Simulation summary

At the r2SCAN+rVV10 level, hexagonal GeSb4Te7 (P-3m1) (-1.2% biaxial strain in the (0001) plane) shows a strain perpendicular to the (0001) plane of 1.313 %.
According to GGA-PBEsol, magnesium zinc oxide (MgZn$_5$O$_6$) (R3, rhombohedral) (-2% biaxial strain in the (0001) plane) has a strain perpendicular to the (0001) plane of 2.014 %.
At the GGA-PBE level, ordered Sn$_{0.2}$Si$_{0.8}$C (R3m, rhombohedral) (+0.5% biaxial strain in the (0001) plane) shows a strain perpendicular to the (0001) plane of -0.116 %.
According to r²SCAN, Lu4Ti3O12 (R-3) (-2% biaxial strain in the (0001) plane) has a strain perpendicular to the (0001) plane of 2.437 %.